We ran r²SCAN on r²SCAN+rVV10 geometries on a surface Zr atom (bonded to 7 O, and to F of the adsorbate; 0.9 Å below the adsorbate-free surface's top heavy atom) beside reacted XeF2 (split into Xe (with no bond to the surface) and 2 × F (on Zr)) on ZrO<sub>2</sub>(-111) (monoclinic, hydroxylated, bridging OH at 4.5 nm⁻²) (coverage 0.75 × 10¹⁴ cm⁻²) (remark: other products may be lower) and found that its initial-state Bader charge of Zr (no core hole) is 2.71 e and its Q<sub>Bader</sub> of Zr (final state, incl. core-hole charge) is 2.77 e.